Simulation summary

A (010)-oriented surface of PrSO4Cl in P21/c, No. 14 (top layer O (out of SO2), then Cl, SO (out of SO2), O, O, Pr, Pr, O, O and SO2) was studied in r2SCAN meta-GGA, where its surface energy σ equals 0.68 J/m2.
Within r2SCAN meta-GGA, a (010)-oriented surface of K2U3O20I4 in P-1, No. 2 (top layer O, then O and K) is found to have a surface energy σ of 0.32 J/m2.
Within HSE06 hybrid DFT, the V_La defect in hexagonal La2O3 in P-3m1, No. 164 (remark: the host may rearrange around v_La(0); shallow levels aren't counted) is found to have a highest stable charge state of 0 e.
Within r²SCAN with HSE06 band edges, the N_O defect in Zr3O3N2 in Cm, No. 8 (site 2a at 0.55 0 0.01) (remark: further charges may be stable) is found to have a trap level Et − Ev (0/1-) of 0.43 eV and a trap depth Ec − Et (0/1-) of 3.45 eV.
Within r2SCAN meta-GGA, paired V-on-Zr and Zr-on-V antisites in Ga4V2Zr in I4/mmm, No. 139 (charge: 0) is found to have a formation energy of a close antisite pair of 1.94 eV.
The N_O–Hf_Si complex in alpha-quartz SiO2 was studied in HSE06 hybrid DFT (remark: the host may rearrange around Hf_Si–N_O(+4); Hf_Si–N_O(+4) may not be converged; Hf_Si–N_O(+3) may not be converged), where its trap level Et − Ev (4+/3+) equals 0.01 eV and its trap depth Ec − Et (4+/3+) equals 7.77 eV.
Within r²SCAN+rVV10 with HSE06 band edges, the V_Al defect in chalcopyrite AlCuTe2 (remark: further charges may be stable) is found to have a no. of unpaired electrons for defect charge 0 of 1, a no. of unpaired electrons for defect charge -1 of 2, a no. of unpaired electrons for defect charge -2 of 1 and a no. of unpaired electrons for defect charge -3 of 0.00.
A (110)-oriented surface of CdMgTe2 in Pmc21, No. 26 (top layer CdMgTe2, then CdMgTe2, from the bulk band edges) was studied in HSE06 hybrid DFT, where its EA equals 3.71 eV.
The N_O defect in WZnSr2O6 in P21/c, No. 14 (site 4e at 0.27 0.72 0.03) was studied in DD-RSH-CAM (remark: The perfect crystal gains by a distortion that a defect or a carrier set off in another calculation, so it is probably unstable at 0 K, and these numbers are for the undistorted form), where its trap level Et − Ev (3+/2+) equals 1.96 eV and its trap depth Ec − Et (3+/2+) equals 3.89 eV.
A (001)-oriented surface of InRbS2 in C2/c, No. 15 (top layer S, then Rb) was studied in r²SCAN+rVV10, where its directionally averaged tensile surface stress equals 0.2 N/m.
Within r²SCAN+U, a (0001)-oriented surface of VGaInF6 in P312, No. 149 (top layer half a layer of In, then 3 F) is found to have a local magnetic moment of the topmost V atoms of 2.27 μB.
Within r²SCAN+rVV10, NbCu2Se4 in P-42m, No. 111 is found to have an atomic volume of 23.9 Å³/atom.
Si on P's site in monoclinic GeP in C2/m (site 4i at 0.34 0 0.32) was studied in HSE06 hybrid DFT, where its trap level Et − Ev (0/1-) equals 0.04 eV and its trap depth Ec − Et (0/1-) equals 1.08 eV.
A (10-14)-oriented surface of HfSrSb2 in R-3m, No. 166 (top layer Sb, then SrHf) was studied in r²SCAN+rVV10, where its WF equals 3.92 eV.
The Ga_Sr defect in Ga4Sr3O9 in P-1, No. 2 (site 2i at 0.31 0.21 0.46, in the growth that favours it most) was studied in r²SCAN with HSE06 band edges, where its defect formation energy at the valence band maximum (q = +1) equals -1.64 eV and its defect formation energy at the valence band maximum (q = -1) equals 5.89 eV.
Within r2SCAN meta-GGA, the (10-10) surface of Sc2Hf3N4 in P-3m1 (ending in ScHfN over HfN2) is found to have a WF of 3.76 eV.